formula	case	theory	remark	stretched Ir-C bond length in the TS geometry (bond breaking) [Å]	C–H distance in the transition state, forming bond [Å]	abs(ν_imag) at the TS, rigid slab [cm-1]	net Bader charge of the adsorbate at the transition state [e]	zero-point energy correction to the forward activation energy [eV]
reaction Ir(EtCp)(cod)* + H* → Ir(cod)* + EtCpH* on Ir(211)	EtCpH: 1-ethylcyclopentadiene, cod: 1,5-cyclooctadiene	rev-vdW-DF2	the saddle is only one stage's, and another may be higher; the barrier may be far too high, as the path may not begin at the reactant's lowest pose; DFT didn't follow the whole path	2.15	1.46	836	-0.10	-0.04